DFT results

La2Pt4AlSi3 in C222, neutral Pt vacancy (site 3 of 3), 30-atom cell, from the pure elements / PBEsol / formation energy: 3.28 eV
tetragonal CuZr$_{8}$ in I4/mmm, tetragonal / PBEsol / elastic constant C33: 106.6 GPa / elastic constant C44: 43.14 GPa / Poisson's ratio (Hill average): 0.398 / longitudinal speed of sound in a polycrystal: 4.252 km/s / transverse speed of sound in a polycrystal: 1.748 km/s / elastic Debye temperature: 213.6 K
tetragonal Br$_{2}$Cl$_{4}$Rb$_{2}$Ti in I4/mmm, tetragonal, (101)-oriented surface, film thickness 11.7 Å / HSE06 / calculated smallest direct gap: 3.232 eV
GdPdSb in P63mc, (10-10) surface, 3.9 Å film / HSE06 / calculated band gap: 0.00 eV